Q: What does r2SCAN+SOC give for LuGe2 (space group Cmmm) (+2% biaxial strain in the (100) plane)?
A: The density of states within about 0.2 eV of the Fermi energy is 0.393 states/eV per atom.

Task: estimate the WC result for TaVSe5 (space group I4mm).
Answer: density of states within about 0.2 eV of the Fermi energy 0.663 states/eV per atom and largest local magnetic moment (spin contribution) 0.001 μB

Task: estimate the PBE result for Ni3PtGe2Si2 (space group Pm).
Answer: density of states within about 0.2 eV of the Fermi energy 0.292 states/eV per atom

Task: estimate the rev-vdW-DF2 result for ZnPtCd2 (space group P4/mmm).
Answer: density of states within about 0.2 eV of the Fermi energy 0.342 states/eV per atom and ⟨vF⟩ 9.706 10⁵ m/s